| Formula | Space group | Theory | Result |
|---|---|---|---|
| LaSc5Sb6 | C2/m | r2SCAN+rVV10 | La 5d PDOS at EF (states/eV/La atom) 0.20; La 4f PDOS at EF (states/eV/La atom) 0.033; Sc 3d PDOS at EF (states/eV/Sc atom) 0.18; Sb 5s PDOS at EF (states/eV/Sb atom) 0.001; Sb 5p PDOS at EF (states/eV/Sb atom) 0.086 |
| MnPd5Al2 | I4/mmm, no. 139 | DFT (r2SCAN) | Mn 3d PDOS at EF (states/eV/Mn atom) 0.16; Pd 4d PDOS at EF (states/eV/Pd atom) 0.21; Al 3p PDOS at EF (states/eV/Al atom) 0.37 |
| NiBiAs | P21/c, no. 14 | DFT (r2SCAN) | Ni 3d PDOS at EF (states/eV/Ni atom) 0.50; Bi 6s PDOS at EF (states/eV/Bi atom) 0.051; Bi 6p PDOS at EF (states/eV/Bi atom) 0.29; As 4s PDOS at EF (states/eV/As atom) 0.044; As 4p PDOS at EF (states/eV/As atom) 0.36 |
| ScCo2Ge | Fm-3m, no. 225 | DFT (r2SCAN) | Sc 3d PDOS at EF (states/eV/Sc atom) 0.16; Co 3d PDOS at EF (states/eV/Co atom) 0.25; Ge 4s PDOS at EF (states/eV/Ge atom) 0.010; Ge 4p PDOS at EF (states/eV/Ge atom) 0.15 |
| Dy3Co2Ge4 | C2/m, no. 12 | DFT (r2SCAN) | Dy 5d PDOS at EF (states/eV/Dy atom) 0.53; Co 3d PDOS at EF (states/eV/Co atom) 0.74; Ge 4s PDOS at EF (states/eV/Ge atom) 0.020; Ge 4p PDOS at EF (states/eV/Ge atom) 0.19 |
| Mg2Pd5Te | Pbam, no. 55 | DFT (r2SCAN) | Pd 4d PDOS at EF (states/eV/Pd atom) 0.33; Te 5s PDOS at EF (states/eV/Te atom) 0.10; Te 5p PDOS at EF (states/eV/Te atom) 0.53 |
| Mn2TiGe | Fm-3m, no. 225 | DFT (r2SCAN) | Mn 3d PDOS at EF (states/eV/Mn atom) 0.63; Ti 3d PDOS at EF (states/eV/Ti atom) 0.43; Ge 4s PDOS at EF (states/eV/Ge atom) 0.025; Ge 4p PDOS at EF (states/eV/Ge atom) 0.26 |
| CaZr2F11 | Ibam, no. 72 | DFT (r2SCAN) | Ca 3d PDOS at EF (states/eV/Ca atom) 0.013; Zr 4d PDOS at EF (states/eV/Zr atom) 0.013; F 2p PDOS at EF (states/eV/F atom) 0.91 |
| TaVS | P21/c, no. 14 | DFT (r2SCAN) | Ta 5d PDOS at EF (states/eV/Ta atom) 0.49; V 3d PDOS at EF (states/eV/V atom) 0.92; S 3p PDOS at EF (states/eV/S atom) 0.037 |
| MnCoSi | P-62m, no. 189 | DFT (r2SCAN) | Mn 3d PDOS at EF (states/eV/Mn atom) 0.36; Co 3d PDOS at EF (states/eV/Co atom) 0.94; Si 3p PDOS at EF (states/eV/Si atom) 0.14 |
| Hf2NbAg | P4/mmm, no. 123 | DFT (r2SCAN) | Hf 5d PDOS at EF (states/eV/Hf atom) 0.90; Nb 4d PDOS at EF (states/eV/Nb atom) 1.11; Ag 4d PDOS at EF (states/eV/Ag atom) 0.090 |
| Ce3Cu4Ge4 | Immm, no. 71 | DFT (r2SCAN) | Ce 5d PDOS at EF (states/eV/Ce atom) 0.34; Ce 4f PDOS at EF (states/eV/Ce atom) 1.67; Cu 3d PDOS at EF (states/eV/Cu atom) 0.069; Ge 4s PDOS at EF (states/eV/Ge atom) 0.009; Ge 4p PDOS at EF (states/eV/Ge atom) 0.16 |
| Y2Cu2Zn | P4/mbm, no. 127 | DFT (r2SCAN) | Y 4d PDOS at EF (states/eV/Y atom) 1.30; Cu 3d PDOS at EF (states/eV/Cu atom) 0.081; Zn 3d PDOS at EF (states/eV/Zn atom) 0.008 |
| TiV2C3 | C2/m, no. 12 | DFT (r2SCAN) | Ti 3d PDOS at EF (states/eV/Ti atom) 0.33; V 3d PDOS at EF (states/eV/V atom) 0.95; C 2p PDOS at EF (states/eV/C atom) 0.15 |
| LaPd3Al5 | Cmcm, no. 63 | DFT (r2SCAN) | La 5d PDOS at EF (states/eV/La atom) 0.76; La 4f PDOS at EF (states/eV/La atom) 0.095; Pd 4d PDOS at EF (states/eV/Pd atom) 0.15; Al 3p PDOS at EF (states/eV/Al atom) 0.31 |
| Sr6Pd3Au | P21/m | DFT (r2SCAN) | Sr 4d PDOS at EF (states/eV/Sr atom) 0.48; Pd 4d PDOS at EF (states/eV/Pd atom) 0.069; Au 5d PDOS at EF (states/eV/Au atom) 0.030 |